{"compound": "Hf3N4Y", "space_group": "P6_3/mmc", "system": "Mo in dilute solid solution", "method": "r²SCAN", "molybdenum heat of solution [eV]": 1.14, "enthalpy of solution of Mo at saturation [eV]": 1.29, "ΔV_rel(Mo) [Å^3]": -1.7}
{"compound": "CrB-type niobium monoboride(111) surface", "space_group": "Cmcm", "system": "slab: large", "method": "r²SCAN", "E_ads(H) from r2SCAN [eV]": -0.70, "E_ads(N) from r2SCAN [eV]": -2.33, "E_ads(H) − E_ads(N) (r2SCAN) [eV]": 1.627}
{"compound": "AgCdCuSe4Sn", "space_group": "I-4", "method": "HSE06+D3", "average volume per atom [A^3/atom]": 25.2}
{"compound": "Al2Ga2Mn3(112) surface", "space_group": "C2/m", "method": "RPBE", "E_ads(H) from RPBE [eV]": -0.28, "OH adsorption energy (RPBE) [eV]": -0.65, "relative adsorption energy E_ad(H) − E_ad(OH) at the RPBE level [eV]": 0.37}